{"compound": "LiAlTe₂ (lithium aluminum telluride)", "space_group": "I4̄2d", "system": "(110) face, 20.2 Å thick film", "method": "DFT (r2SCAN)", "calculated band gap [eV]": 2.55}
{"compound": "LaTaGe (lanthanum tantalum germanide)", "system": "(100) slab, ca. 8 Å thick, in the ordered crystal's own setting, outermost La sites occupied by Ce", "method": "HISS", "calculated band gap [eV]": 0.00}
{"compound": "corundum-type In2O3", "space_group": "R-3c", "system": "(11-20) surface, 11.0 Å film", "method": "PBEsol+D3", "calculated band gap [eV]": 0.60, "experiment": "bulk In2O3 (corundum type, R-3c): band gap 3.0 eV (approximate)"}
{"compound": "Cu-Ni-Al compound Cu₃NiAl₄", "space_group": "P4/mmm", "method": "hybrid DFT (HSE06)", "calculated band gap [eV]": 0.00}